Formula	Space group	System	Functional	Remark	Formation energy E_f [eV]
LaHfNO2	I2_12_12_1	neutral V_Hf defect, pure-element reservoirs, 30-atom supercell	r2SCAN+D3(BJ)	doubtful: it includes the strain energy of another functional's geometry	13.13
V3Mo4	R-3	neutral Mo_V defect, Mo-rich case, periodic cell with 28 atoms	PET-MAD-S 1.6 (machine-learned potential)	-	-0.20
GeSi5	P6_3mc	neutral V_Si defect (site 4 of 5), Ge-rich case, periodic cell with 48 atoms	PBEsol	doubtful: the cell, or its vacuum, may be too small for this result	2.61
Sc2CoAl3	P63/mmc	neutral Co-on-Sc antisite, 36-atom cell, from the pure elements	PBEsol	-	1.70
ordered In0.5Ga0.5P0.75As0.25	Pm	neutral P_As defect (next to 1 Ga and 3 In), pure-element reservoirs, 32-atom supercell	PBEsol	-	-0.15
Zr4FeCo	I422	neutral Co-on-Fe antisite, 24-atom cell, from the pure elements	PBEsol	-	-0.29
cubic CsCdCl3	Pm-3m	neutral Cs_i defect, pure-element reservoirs, 40-atom supercell	LDA	doubtful: it includes the strain energy of another functional's geometry	-0.89
ScGa2Al3N6	P3m1	neutral V_N defect (site 6 of 6), pure-element reservoirs, 36-atom supercell	SevenNet-l3i5 (machine-learned potential)	-	4.18
BaZn2Bi2	I4/mmm	neutral V_Bi defect, pure-element reservoirs, 25-atom supercell	HSE06	doubtful: it includes the strain energy of another functional's geometry	1.06
KCuHfS3	Cmcm	neutral Hf_Cu defect, pure-element reservoirs, 36-atom supercell	SevenNet-0+D3(BJ) (machine-learned potential)	-	-1.22
Ta2IrAl3	P63/mmc	neutral Ir vacancy, 36-atom cell, from the pure elements	rev-vdW-DF2	doubtful: it includes the strain energy of another functional's geometry	3.09
GaAlS3	P1	neutral Al_i defect, pure-element reservoirs, 30-atom supercell	LDA	doubtful: it includes the strain energy of another functional's geometry	0.19
ordered In0.25Al0.75P0.75As0.25	R3m	neutral V_In defect, pure-element reservoirs, 32-atom supercell	HSE06	doubtful: it includes the strain energy of another functional's geometry	4.65
YPt2Cu	P4/mmm	neutral Y_Cu defect, pure-element reservoirs, 32-atom supercell	PET-MAD-S 1.6 (machine-learned potential)	-	-0.17
Ba4SbSe2Br	I4/mmm	neutral V_Br defect, pure-element reservoirs, 32-atom supercell	r²SCAN	doubtful: it includes the strain energy of another functional's geometry	4.47
MgHfCuZn	F-43m	neutral Hf_Cu defect, pure-element reservoirs, 32-atom supercell	r²SCAN	-	1.97
Nb12MoAl3	Pmmm	neutral V_Al defect (site 1 of 2), pure-element reservoirs, 32-atom supercell	PBEsol	-	4.25
ZrTiTe4	P2/m	neutral Ti vacancy, 48-atom cell, from the pure elements	mBEEF	doubtful: it includes the strain energy of another functional's geometry	3.96
Zr3IrRhAuZn3	P3	neutral Rh_Zr defect, pure-element reservoirs, 27-atom supercell	AM05	doubtful: it includes the strain energy of another functional's geometry	1.85
SrTaNO2	Pm	neutral V_Ta defect (next to 3 N and 3 O), pure-element reservoirs, 30-atom supercell	BLYP	doubtful: it includes the strain energy of another functional's geometry	7.75
Pt2NiCu5	Pbam	neutral Pt_Ni defect, pure-element reservoirs, 32-atom supercell	r²SCAN	-	-0.18
Ag5Al3	P-4m2	neutral V_Ag defect (site 1 of 4), Ag-rich case, periodic cell with 32 atoms	OFR2	doubtful: it includes the strain energy of another functional's geometry	0.76
Nb3Mn5Co3Al	P3m1	neutral V_Nb defect (next to 3 Al, 6 Co, 6 Mn and 1 Nb), pure-element reservoirs, 36-atom supercell	PBEsol	doubtful: the cells may be in different spin or electronic states, so their differences needn't come from the stated change	3.66
Sb2SeTe2	P21/m	neutral Sb vacancy (next to 1 Se and 5 Te), 40-atom cell, from the pure elements	OFR2	doubtful: it includes the strain energy of another functional's geometry	1.41